Cd$_2$NiF$_6$ in P4$_2$/mnm / r²SCAN+U / largest magnetic moment from the spin density integrated over an atomic sphere: 1.76 μ_B / energy by which the best altermagnetic configuration is favored over the best non-altermagnetic one: -0.6 meV per magnetic atom
Zr$_3$V$_2$Ge$_3$ in P6$_3$/mcm / r2SCAN / largest magnetic moment from the spin density integrated over an atomic sphere: 1.50 μ_B / avg. spin splitting (VBM − 1 eV to VBM): 0.043 eV / average spin splitting in the lowest 1 eV of unoccupied states: 0.037 eV / largest transport spin polarization: 0.0 % / energy by which the best altermagnetic configuration is favored over the best non-altermagnetic one: 43 meV per magnetic atom
La$_2$Co$_2$Ga in Immm / r2SCAN / largest magnetic moment from the spin density integrated over an atomic sphere: 1.20 μ_B
Tl$_2$VIBr$_5$ in Imm2 / r²SCAN+U+rVV10 / largest magnetic moment from the spin density integrated over an atomic sphere: 1.10 μ_B